Q: What does PBE+U give for Mo2CoNa2O8 (space group P-1)?
A: The formation energy per atom is -1.98 eV per atom.

Q: What does r²SCAN give for In3Ni (space group P6_3/mmc)?
A: The volume per atom is 23.5 Å^3/atom.